TaN(110)–MoSSe monolayer (Se side down) interface
functional: r2SCAN+rVV10 with HSE06 band edges
remark: this method failed a lab check: a barrier's change between two contacts, against spectra
barrier height ΦBn: 0.572 eV
barrier height ΦBp: 1.375 eV

I-42d CuInSe2(110) on top of I-42d CuGaSe2(110)
functional: HSE06
remark: this method missed its lab check
conduction band lineup (CuInSe2 measured from CuGaSe2): -0.57 eV

Ni2Si on top of GaP(100)
functional: r2SCAN with HSE06 band edges
remark: this method failed a lab check: a barrier's change between two contacts on one III–V crystal; this method failed a lab check: a barrier's change between two nitrides or other such compounds on Si or Ge
barrier height ΦBn: 1.27 eV
barrier height ΦBp: 0.97 eV

a-Zr0.9Er0.1O1.95/4H-SiC interface
functional: r2SCAN
remark: a learned potential made the glass
ρ (insulator): 5.655 g/cm^3
electronic contribution to the insulator's dielectric constant: 4.422

R3m InSe(0001) on top of Fd-3m Si(111)
functional: r2SCAN+rVV10 with HSE06 band edges
valence band lineup (InSe measured from Si): 0.88 eV
conduction band lineup (InSe measured from Si): 0.89 eV

Al on the shared Ge/Si sublattice at the interface of NiSi0.5Ge0.5(10-1) with Si0.5Ge0.5(111), 1.88×10¹⁴/cm²
functional: r2SCAN
remark: a nearly equal site gives another shift; an idealized interface; this method failed its lab check
energy at the Ge site in the second atomic layer of NiSi0.5Ge0.5 relative to the main interface site: 0.00 eV
energy relative to the main interface site (Si site, third atomic layer of NiSi0.5Ge0.5): 0.14 eV
energy at the Ge site in bulk NiSi0.5Ge0.5 relative to the main interface site: 0.09 eV

P63/mmc WSe2(0001) on top of Fm-3m K2O(111)
functional: r2SCAN+rVV10 with HSE06 band edges
valence band lineup (WSe2 measured from K2O): -0.41 eV
conduction band lineup (WSe2 measured from K2O): -2.21 eV

I-42d ZnSnSb2(110) on P-4m2 CdZnTe2(100) [zincblende (110)]
functional: HSE06
remark: not checked against measurements
valence band lineup (ZnSnSb2 measured from CdZnTe2): 0.79 eV
conduction band lineup (ZnSnSb2 measured from CdZnTe2): -0.38 eV

Cr on top of GaSb(110)
functional: r2SCAN
interfacial energy γ: 1.63 J m⁻²

P21/m ZrSe3(001) on R-3m CaUO4(11-20)
functional: r2SCAN+rVV10 with HSE06 band edges
valence band lineup (ZrSe3 measured from CaUO4): 0.52 eV
conduction band lineup (ZrSe3 measured from CaUO4): -2.12 eV

Fm-3m YSe(100)/I4/mmm Ba3In2O6(001)
functional: r2SCAN+rVV10
remark: this method failed a lab check: work of separation
work of separation (WoS): 2.07 J m⁻²

C2/c Pd5B2(100)/Pm-3m SrTiO3(110)
functional: r2SCAN+rVV10
shortest nearest-neighbour distance across the interface: 1.35 Å
dipole-induced potential shift at the interface: 0.90 eV